{"formula": "Cu₃Sc", "sg": "Fm-3m", "xc": "BEEF-vdW", "mean atomic volume [Å³ per atom]": 14.7}